First-principles data

isolated neutral Mg–Sn diatomic system, lowest electronic state found, relative to the separate atoms | scalar-relativistic r2SCAN (remark: not checked against measurements) | energy relative to the separated atoms at R = 1.8 Å 4.817 eV | energy relative to the separated atoms at R = 2 Å 1.694 eV | energy relative to the separated atoms at R = 2.2 Å 0.035 eV | energy relative to the separated atoms at R = 2.4 Å -0.765 eV
amorphous InGaZnO4 (cooled at 270 K/ps), Ga atom (bonded to 5 O; 3.51 Å from the defect) at an O vacancy holding one H (charge -1; as H on metal; the missing O was bonded to 1 In and 3 Zn; nearest metals In at 1.6 Å, In at 1.8 Å, Zn at 2.0 Å, Zn at 3.6 Å and In at 3.9 Å) | DFT (r2SCAN) (remark: such values missed their lab check; a learned potential made the glass; metals trap two of the electrons, and in HSE06 such forms are almost never as stable as charge +1; includes a lasting rearrangement of the glass) | ⁷¹Ga QCC (C_Q) -17.2 MHz | quadrupole asymmetry parameter η 0.72
hydroxylated monoclinic ZrO2(-111) with 4.5 bridging OH nm⁻², reaction O-H* + Hf(MeCp)2Me2 → O-Hf(MeCp)Me2* + MeCpH (Hf(MeCp)2Me2 = dimethylbis(methylcyclopentadienyl)hafnium), 1.33 nm² cell | ωB97M-V//r2SCAN+rVV10 (remark: r2SCAN+rVV10 missed its lab check on barriers; a lower path may exist) | reaction barrier from the adsorbed state 1.37 eV | transition-state energy referenced to the reactants at infinite separation 0.13 eV
Pca2_1 Hf0.5Zr0.5O2 (101) slab in vacuum (8 cation layers), polar axis c, Hf and Zr in alternate planes, with 1 × (F⁻ added on the positive face and O replaced by F on the negative face) per 37 Å² cell | r2SCAN+rVV10 (remark: not checked against measurements) | effective coordination number in cation layer 7, counted from the positively polarized surface 6.6 | effective coordination number in cation layer 8, counted from the positively polarized surface 5.1
first intermediate in the aqueous cleavage of the Si-O bond of Si(OH)2F-OSiH3 (a cluster model of SiO2) by two HF, 3 further explicit waters, etchant at 1 mol/L, its parts already together, associative path; at this point: adduct | ωB97M-V/SMD//B3LYP-D4 | WBI(Si–O_leaving) 0.70 | IAO net charge q(Si) of the central atom 1.98 e | IAO charge on the leaving O -1.03 e
methylated amorphous SiO2 with 2.8 Si-CH3/nm² and 1.4 OH/nm² (model of SiOCH), reaction O-[C4H12NSi]* + Ru(dmpd)2 → O-Ru(dmpd)* + [C4H12NSi]dmpd (Ru(dmpd)2 = bis(2,4-dimethylpentadienyl)ruthenium) at a full inhibitor layer of bis(dimethylamino)dimethylsilane (bound by SiMe2(NMe2)2 + H* → SiC4H12N* + C2H7N; 0.7 per nm²), 1.45 nm² cell | HSE06-D3(BJ)//r2SCAN+rVV10 (remark: not checked against measurements; from a constrained structure, not a true saddle; one patch of a glass that a learned potential made; the slab may have a lower form) | transition-state energy referenced to the reactants at infinite separation 4.34 eV | reaction barrier from the adsorbed state 5.15 eV
gas-phase dissociative electron attachment e⁻ + MoCp(CO)2(NO) → Mo(CO)2(NO)⁻ + Cp | ωB97M-V//ωB97X-D3(BJ) (remark: not checked against measurements) | minimum energy thermochemically required for the reaction at 0 K 3.54 eV
isolated neutral Li–W diatomic system, lowest electronic state found, relative to the separate atoms | scalar-relativistic Hartree-Fock (remark: not checked against measurements) | energy relative to the separated atoms at R = 0.125 Å 9300.2 eV | energy relative to the separated atoms at R = 0.15 Å 6632.2 eV | energy relative to the separated atoms at R = 0.2 Å 3663.5 eV | energy relative to the separated atoms at R = 0.25 Å 2220.1 eV | energy relative to the separated atoms at R = 0.3 Å 1448.8 eV | energy relative to the separated atoms at R = 0.35 Å 992.7 eV
Si(100)-(2×1) with the dangling bond of each dimer atom saturated by H, band of the antisymmetric C-H stretch of CH2 bonded to two C (mixed with the antisymmetric C-H stretch of CH2 bonded to C and Si; one mode per cell) at the reacting site after the step Si-H* + Si(nPr)(OMe)3 → Si-Si(nPr)(OMe)2* + MeOH, 1.2 nm² cell | rev-vdW-DF2 (remark: the product may have lower forms) | mean length of the bonds involved in the stretch 1.106 angstrom
hydroxylated (-111)-oriented monoclinic HfO2 surface with 2.3 × 10¹⁴ terminal and 2.3 × 10¹⁴ bridging OH per cm², band of the bend of OH bonded to Hf (one mode per cell) at the reacting site before the step O-H* + SiMe2(NMe2)2 → O-SiMe2(NMe2)* + HNMe2, 1.3 nm² cell | DFT (PBEsol) (remark: such values missed their lab check in r2SCAN+rVV10) | ω_harm 685 1/cm
gaseous MoClBr3, name: tribromochloromolybdenum | ωB97M-V//ωB97X-D3(BJ) (remark: not checked against measurements) | IP_vert 8.83 eV | adiabatic ionisation energy 8.70 eV | vertical electron affinity (VEA) 2.28 eV | adiabatic EA 3.03 eV | first VDE of the corresponding monoanion 3.66 eV
anatase TiO2 with 2 Bi for Ti and 1 O vacancy in 8 formula units, lowest arrangement found, stress-free, space group P-1 | r2SCAN+rVV10 (remark: not checked against measurements; the anatase cell is probably only metastable) | average Bi bond length 2.232 angstrom | min. Bi bond length 2.182 angstrom | effective coordination number of Bi 4.7 | largest deviation of Bi from its ideal lattice site 0.32 angstrom | average Ti bond length 1.924 angstrom | min. Ti bond length 1.820 angstrom
gaseous RhF3, 10 Pa in 100 Pa of N2 | unimolecular rate theory on r2SCAN-D4//PBE0-D3(BJ) (remark: the same calculation in ωB97M-V missed its lab check on main-group rates; the program warned about an electronic state) | common logarithm of the upper bound to the total one-step unimolecular thermal decomposition rate in s⁻¹ at 100 °C -28.3 | common logarithm of the upper bound to the total one-step unimolecular thermal decomposition rate in s⁻¹ at 200 °C -19.8 | common logarithm of the upper bound to the total one-step unimolecular thermal decomposition rate in s⁻¹ at 300 °C -14.3 | common logarithm of the upper bound to the total one-step unimolecular thermal decomposition rate in s⁻¹ at 400 °C -10.5
SiOC(CH3)(CHC(CH3)(O))* → acac* + Si* on the Ir(211) surface, acac: acetylacetonate | r2SCAN+rVV10//rev-vdW-DF2 (remark: not checked against measurements) | reaction energy with each species adsorbed separately 0.31 eV
alpha-Al2O3 (space group R-3c), C dopant on an Al site neighboring an Al vacancy, charge +2, spin 2, about C1 symmetry, nucleus: O with 4 Al at 1.87 to 2.00 Å, 4.9 Å from the atom with the most spin | hybrid DFT (HSE06) (remark: the ground state is unsure) | a_iso(¹⁷O) -7.36 MHz | uniaxial hyperfine constant b of the oxygen-17 nucleus (A∥ = a + 2b) -6.33 MHz | electric quadrupole interaction constant eQV_zz/h of O-17 3.24 MHz | η 0.69 | net spin within the atom's Voronoi cell 0.146 electrons | local s-channel spin population (PAW-sphere projection) 0.005 electrons
amorphous indium gallium zinc oxide with an atomic ratio of In:Ga:Zn = 5:1:3, Zn atom (bonded to 4 O; 3.26 Å from the defect) at interstitial H (charge +1; as a hydroxyl; nearest metals In at 2.5 Å, In at 2.7 Å, Zn at 2.8 Å, In at 2.9 Å and In at 3.0 Å) | HSE06 on r2SCAN geometries (remark: such values missed their lab check; a learned potential made the glass) | ⁶⁷Zn quadrupolar coupling constant C_Q 15.9 MHz
H-precovered 4H-SiC(000-1) surface with bilayer steps, bare only where the reaction needs open sites, reaction C3H8(g) → CH(CH3)2* + H* (dissociative adsorption; CH(CH3)2 goes to the Si atom and H to the C atom) at an atom of a step's edge and a top atom bonded to it (bare Si and bare C), 2.62 nm² cell | transition-state theory on rev-vdW-DF2//r2SCAN+rVV10 (remark: r2SCAN+rVV10 missed its lab check on barriers) | log10 k_ads→TS (k in s⁻¹) at 1100 °C 7.9
an O vacancy near the interface of Si4O5N2 on Si(001), 0.8 Å into the amorphous Si4O5N2 from interface 1, total charge 0, reaction: among the atoms of Si-Si + H2, a step that breaks H-H and forms Si-H and Si-H | RPBE (remark: one path at one site in one model; not checked against measurements) | reaction energy, ΔE -1.86 eV
amorphous In-Zn oxide (In:Zn = 1:1), Zn atom (neighbours O at 1.92, 1.96 and 2.00 Å; H at 1.69 Å; nearest metal Zn at 3.01 Å; 1.69 Å from the defect) at interstitial H (charge -1; as H on metal; nearest metals Zn at 1.7 Å, Zn at 1.8 Å, In at 2.2 Å, Zn at 3.3 Å and Zn at 3.3 Å) | HSE06 ΔSCF on r2SCAN geometries (remark: not checked against measurements; a learned potential made the glass; usually not the lowest form at this charge; includes a lasting rearrangement of the glass; without the cell's charged background, about 0.2 eV higher per unit of positive charge) | ΔBE(Zn 2p) relative to the Zn mean in the defect-free film 0.11 eV
surface reaction Al(Me-amd)Cl(ads) → Al(Me-amd)(ads) + Cl(ads) on NiAl(110) with mixed Al/Ni termination, Me-amd: N,N'-dimethylacetamidinate | r2SCAN+rVV10//rev-vdW-DF2 (remark: this method puts whole depositions too far uphill) | reaction energy with each species adsorbed separately 0.46 eV
gas-phase dissociative ionization e⁻ + ZrCl4(NMe3) → ZrCl4 + NMe3⁺ + 2 e⁻ | PBE0-D3(BJ)//ωB97X-D3(BJ) (remark: not checked against measurements) | minimum energy thermochemically required for the reaction at 0 K 8.55 eV
hexagonal GaN (space group P6_3mc), interstitial H atom at the (11-20) PSF, with a shift of 1/2[1-101], charge +1 | DFT (r2SCAN) | Bader charge of H at the lowest-energy site in the fault 0.34 e | shortest interatomic distance from H at its lowest-energy position in the fault 1.026 angstrom | Bader charge on H in the bulk-like region far from the fault 0.25 e | nearest-neighbor distance of H far from the fault 1.009 angstrom
cubic GaLi2Pd (space group F-43m) | DFT (r2SCAN) | lattice parameter along the a axis 6.0458 angstrom
zinc-blende AlP (space group F-43m), interstitial Ru | r2SCAN with HSE06 band edges (remark: a lower state may be missing; less sure for a partly filled d or f shell) | trap level E_t − E_v (+2/+1) 0.93 eV | trap depth E_c − E_t (+2/+1) 1.35 eV | trap level E_t − E_v (+1/0) 1.45 eV | donor ionization energy (+1/0) 0.84 eV